Calculated properties

harmonic transition-state theory on RPBE//rev-vdW-DF2 run on reaction Ru(Me-amd)2* + H* → Ru(Me-amd)* + HMe-amd* on Al/Ru-terminated RuAl(110), HMe-amd: N,N'-dimethylacetamidine, Me-amd: N,N'-dimethylacetamidinate (remark: the saddle is only one stage's, and another may be higher; the barrier may be far too high, as the path may not begin at the reactant's lowest pose; DFT didn't follow the whole path) finished: log10 of the forward rate constant in s⁻¹ at 200 °C, per site at unit coverages = -12.7, log10 of the forward rate constant in s⁻¹ at 300 °C, per site at unit coverages = -8.1, log10 of the forward rate constant in s⁻¹ at 400 °C, per site at unit coverages = -4.9, lg(k_rev/s⁻¹) at 300 °C, site-normalised, unit coverages = -8.7
harmonic transition-state theory on rev-vdW-DF2 run on NiSi2(111) surface reaction SiHCl3* → SiHCl2* + Cl* (Si-terminated slab, 15.6 at./nm² of preadsorbed Si), 1.15 nm² cell (remark: this method missed its lab check on clean surfaces' barriers; the saddle is mainly another motion than the bond's breaking) finished: log₁₀ of the forward rate constant k_f (s⁻¹) at 200 °C = 8.1, log₁₀ of the forward rate constant k_f (s⁻¹) at 300 °C = 8.8, log₁₀ of the forward rate constant k_f (s⁻¹) at 400 °C = 9.3, log10 of the reactive sticking probability at 300 °C = -4.5
harmonic transition-state theory on r2SCAN+rVV10//rev-vdW-DF2 run on the reaction CH2CN* → CH2* + CN* on Hf/N-terminated HfN(100) (remark: the same calculation in rev-vdW-DF2 missed its lab check on barriers) finished: log₁₀ of the forward rate constant k_f (s⁻¹) at 200 °C = -2.0, log₁₀ of the forward rate constant k_f (s⁻¹) at 300 °C = 0.5, log₁₀ of the forward rate constant k_f (s⁻¹) at 400 °C = 2.3, lg(k_rev/s⁻¹) at 300 °C, site-normalised, unit coverages = 4.1
harmonic transition-state theory on r2SCAN+rVV10//rev-vdW-DF2 run on chd ligand loss on Ru(10-15) (Ru(C6H6)(chd)* → Ru(C6H6)* + chd*), chd: 1,3-cyclohexadiene (remark: the same calculation in rev-vdW-DF2 missed its lab check on barriers; an adsorbate's ring lies on the surface, and has nearly left its metal; the barrier may be too low, as DFT didn't follow the whole path; DFT didn't follow the whole path) finished: log₁₀ of the forward rate constant k_f (s⁻¹) at 200 °C = 9.0, log₁₀ of the forward rate constant k_f (s⁻¹) at 300 °C = 9.7, log₁₀ of the forward rate constant k_f (s⁻¹) at 400 °C = 10.2
harmonic transition-state theory on r2SCAN+rVV10//rev-vdW-DF2 run on BCl(a) → B(a) + Cl(a) dissociation step on the Rh(100) facet (remark: the same calculation in rev-vdW-DF2 missed its lab check on barriers; the saddle has no imaginary mode on a rigid slab) finished: log₁₀ of the forward rate constant k_f (s⁻¹) at 200 °C = 10.6, log₁₀ of the forward rate constant k_f (s⁻¹) at 300 °C = 10.9, log₁₀ of the forward rate constant k_f (s⁻¹) at 400 °C = 11.1, lg(k_rev/s⁻¹) at 300 °C, site-normalised, unit coverages = 2.8
harmonic transition-state theory on rev-vdW-DF2 run on reaction ScCp3* → ScCp2* + (Cp)* on Al/Sc-terminated Al3Sc(111) precovered with 2.5 CH3CH(CH2)CH3 per nm², 2.03 nm² cell (remark: this method missed its lab check on clean surfaces' barriers; the barrier may be too high, as the path starts above the reactants' lowest state; only an estimate, as no saddle converged; may be too fast, as any rise to the separated fragments isn't counted) finished: log₁₀ of the forward rate constant k_f (s⁻¹) at 200 °C = 5.4, log₁₀ of the forward rate constant k_f (s⁻¹) at 300 °C = 6.6, log₁₀ of the forward rate constant k_f (s⁻¹) at 400 °C = 7.5
harmonic transition-state theory on r2SCAN+rVV10//rev-vdW-DF2 run on SiH3SiH2SiH2* dissociation into SiH3SiH2* and SiH2* on the Si/Ti-terminated Ti5Si3(0001) surface (remark: the same calculation in rev-vdW-DF2 missed its lab check on barriers; run without spin, with rev-vdW-DF2's change with spin added; the program warned about an electronic state; an adsorbate has partly split; only an estimate, as no saddle converged) finished: log₁₀ of the forward rate constant k_f (s⁻¹) at 200 °C = 4.7, log₁₀ of the forward rate constant k_f (s⁻¹) at 300 °C = 6.1, log₁₀ of the forward rate constant k_f (s⁻¹) at 400 °C = 7.2
harmonic transition-state theory on optB88-vdW//rev-vdW-DF2 run on the reaction SiH3CH3* → CH3* + SiH3* on Si-terminated TaSi2(10-12) precovered with 7.9 Br per nm², 1.53 nm² cell (remark: the same calculation in rev-vdW-DF2 missed its lab check on clean surfaces' barriers; the surface itself rearranges; an adsorbed state may be short-lived; the layer has a lower arrangement that the search missed; the layer rearranges into a higher form than its reference, and a lower one may exist; may include a further rebuilding of the surface) finished: log₁₀ of the forward rate constant k_f (s⁻¹) at 200 °C = -32.6, log₁₀ of the forward rate constant k_f (s⁻¹) at 300 °C = -25.0, log₁₀ of the forward rate constant k_f (s⁻¹) at 400 °C = -19.7, lg(k_rev/s⁻¹) at 300 °C, site-normalised, unit coverages = -6.3
harmonic transition-state theory on rev-vdW-DF2 run on dissociation of adsorbed Si2Cl6 into adsorbed SiCl2SiCl3 and Cl on the I-covered, Si-terminated Mo3Si(110) surface (5.2 I nm⁻²), 1.35 nm² cell (remark: this method missed its lab check on clean surfaces' barriers; a lower path may have been missed; only an estimate, as no saddle converged; may be too fast, as any rise to the separated fragments isn't counted) finished: log₁₀ of the forward rate constant k_f (s⁻¹) at 200 °C = 1.5, log₁₀ of the forward rate constant k_f (s⁻¹) at 300 °C = 3.3, log₁₀ of the forward rate constant k_f (s⁻¹) at 400 °C = 4.6, log10 of the unblocked reaction probability per gas-surface encounter at 300 °C (no blocking by the layer) = -8.6
harmonic transition-state theory on RPBE//rev-vdW-DF2 run on dissociation of adsorbed Ir(CF3C(O)CC(CF3)O) into Ir* and CF3C(O)CC(CF3)O* on Ir(100) finished: log₁₀ of the forward rate constant k_f (s⁻¹) at 200 °C = 4.8, log₁₀ of the forward rate constant k_f (s⁻¹) at 300 °C = 6.3, log₁₀ of the forward rate constant k_f (s⁻¹) at 400 °C = 7.4, lg(k_rev/s⁻¹) at 300 °C, site-normalised, unit coverages = 6.9
harmonic transition-state theory on optB88-vdW//rev-vdW-DF2 run on decomposition of *HCOOH to *HCO and *OH on N(CH3)2-modified Mo(321) (N(CH3)2 coverage 3.6 nm⁻²), 1.11 nm² cell (remark: the same calculation in rev-vdW-DF2 missed its lab check on clean surfaces' barriers; only an estimate, as no saddle converged) finished: log₁₀ of the forward rate constant k_f (s⁻¹) at 200 °C = 12.1, log₁₀ of the forward rate constant k_f (s⁻¹) at 300 °C = 12.3, log₁₀ of the forward rate constant k_f (s⁻¹) at 400 °C = 12.4, lg(k_rev/s⁻¹) at 300 °C, site-normalised, unit coverages = -3.0
harmonic transition-state theory on optB88-vdW//rev-vdW-DF2 run on the reaction Al(CH3)2* + NiCl2* → Al(CH3)2Cl* + NiCl* on Ni(111) (remark: the same calculation in rev-vdW-DF2 missed its lab check on barriers; only an estimate, as no saddle converged) finished: log10 of the forward rate constant in s⁻¹ at 200 °C, per site at unit coverages = 8.7, log10 of the forward rate constant in s⁻¹ at 300 °C, per site at unit coverages = 9.3, log10 of the forward rate constant in s⁻¹ at 400 °C, per site at unit coverages = 9.8